[DFT (PBEsol)] Mg₂MnI₃Br₃ in P1, No. 1 (remark: doubtful: it includes the strain energy of another functional's geometry): formation energy referenced to the P-31m phases of Mg₂MnI₆ and Mg₂MnBr₆ = 9.986 meV per atom